First-principles data

crystal	symmetry	case	method	remark	result	experiment
trigonal Mo2 Se3 Te1	P3m1	-	LDA	-	hole mass (harmonic mean over directions) 1.177 m_e	-
La1 Te3	-	two-dimensional crystal, +0.5% biaxial strain in its plane	PBE	-	work function 5.14 eV	-
orthorhombic C1 Hf2 N3 Si1 Ti3	Imm2	at 3 GPa	PBEsol	-	lattice constant a 3.120 Å; lattice constant b 4.409 Å; lattice constant c 17.91 Å; density 7.854 g/cm³; mean distance to the nearest neighbour 2.134 Å; shortest distance from C to its first shell of neighbours 2.089 Å	-
orthorhombic Fe2 O5 V1	Cmcm	-	r²SCAN	-	largest spin moment on one atom 4.090 μB	-
monoclinic Ag1 As1 O2	C2	+1% uniaxial strain along [001]	PBEsol	-	lowest optical phonon at the zone centre (negative if imaginary) 50.13 cm⁻¹; mean electronic relative permittivity 4.625; long-wavelength refractive index (mean over directions) 2.151	-
SnGe6Si	Cm	-3% biaxial strain in the (001) plane	PET-OMAD-S (machine-learned potential)	-	energy relative to the unstrained cell 16.28 meV/atom; mean in-plane stress, positive in tension -3.775 GPa	-
TlReS4	I41/amd	-	SCAN	-	hole mass (harmonic mean over directions) 0.696 m_e	-
ScFeCl6	-	sheet, +2% biaxial strain in its plane	rSCAN	-	ionization potential 8.05 eV	-
monoclinic Pt1 Te4 V1	C2/m	-1.5% uniaxial strain along [001]	PBE+D3(BJ)	-	magnetic moment 0.25 μB/atom	-
SbBN2	Cmm2	on the lattice of AlBN2	rev-vdW-DF2	-	mean distance to the nearest neighbour 1.502 Å; mean distance from the Sb site to its 3 nearest neighbours 1.902 Å	-
S1 Se1 Sn1	-	two-dimensional crystal	r²SCAN	-	mean in-plane Young's modulus of the sheet 68.80 N/m	-
cubic B6 Co12 Ni9 Sm2	Fm-3m	-	PBE	-	lattice constant a 10.70 Å	-
RuAl3	R-3m	-	PET-OMat-S (machine-learned potential)	-	volume 15.4 Å³/atom	-
trigonal Se1 Te3 W2	P3m1	P3m1 order with 20% unlike pairs	r2SCAN+rVV10	-	volume 24.3 Å³/atom	-
chalcopyrite CuGaSe2	-	at 2 GPa	PBE	doubtful: the gap is so narrow that the bands may be crossed or inverted	calculated smallest direct gap 0.115 eV	CuGaSe2 (chalcopyrite, I-42d) at ambient pressure: band gap 1.66 eV
tetragonal Mg5 S4 Te1	I4/m	-	PBE0@PBE	-	calculated smallest direct gap 3.762 eV	-
GaTaO4	C2	-	PBE	-	calculated smallest direct gap 3.452 eV	-
tetragonal In1 O6 Sb1 Sr2	P4/mmm	on the lattice of Ba2InSbO6	PBEsol	-	bulk modulus 113 GPa	-
trigonal As1 Ga1 In2 Sb2	P3m1	+2% uniaxial strain along [1-100]	PET-OMat-S (machine-learned potential)	without LO-TO splitting	highest zone-center phonon 197 cm-1	-
monoclinic Se	C2/m	-	LDA	doubtful	density of states within about 0.2 eV of the Fermi level 0.179 states/eV per atom	-
SnSi3O8	R3m	-	LDA	-	lattice constant a 5.410 Å; lattice constant c 27.32 Å; density 2.380 g/cm³; mean distance to the nearest neighbour 1.626 Å; shortest distance from O to its first shell of neighbours 1.581 Å; longest distance from O to its first shell of neighbours 1.636 Å	-
hexagonal Al1 As1 B1 N1	P-6m2	-	PET-MAD-S 1.6+D3(BJ) (machine-learned potential)	-	shear modulus (Hill average) 42.78 GPa; Young's modulus (Hill average) 107.8 GPa; elastic constant C11 416.4 GPa; elastic constant C12 151.4 GPa; elastic constant C13 -6.87 GPa; elastic constant C33 26.71 GPa	-
cubic Ca2 O6 P1 Sb1	Fm-3m	-	PBE	-	density 4.477 g/cm³; mean distance to the nearest neighbour 1.991 Å; lattice constant a 7.872 Å; mean distance from the Ca site to its 12 nearest neighbours 2.793 Å	-
AlBSb2	P3m1	-	PBE	-	density 4.844 g/cm³; mean distance to the nearest neighbour 2.412 Å; lattice constant a 4.031 Å; lattice constant c 6.855 Å; mean distance from the Sb site to its first shell of neighbours 2.463 Å	-
rhombohedral Fe3 S8 Ta3	R-3m	-	PBE	-	volume 17.8 Å³/atom	-
ZnCdO2	P4/mmm	+3.6% biaxial strain in the (100) plane	PBEsol	-	calculated band gap 0.00 eV	-
hexagonal Ge1 Si2 Ti3 V3	P-62m	on the lattice of Ti3Co3GeSi2	PBE	-	mean distance to the nearest neighbour 2.425 Å; mean distance from the V site to its 12 nearest neighbours 2.645 Å	-
Ga1 Sb1 Se2 Te1	-	two-dimensional crystal, +3% biaxial strain in its plane	PBEsol	-	energy relative to the unstrained cell 12.66 meV/atom; mean in-plane stress, positive in tension 2.480 N/m	-
K2MgO2	Immm	-	PBEsol	doubtful	static dielectric constant 7.6	-
In2AlN3	P-3m1	at 8 GPa	LDA	-	electron effective mass 0.28 m_e	-
CuPt-ordered In2PAs	R3m	-	PBEsol	doubtful	elastic constant C44 25.07 GPa; Poisson's ratio (Hill average) 0.294; Vickers hardness (empirical estimate) 4.276 GPa; longitudinal speed of sound in a polycrystal 4.321 km/s; transverse speed of sound in a polycrystal 2.334 km/s; elastic Debye temperature 259.2 K	-
rhombohedral Bi2 Fe2 O7 Sr1	R32	-	r²SCAN	-	largest spin moment on one atom 3.930 μB	-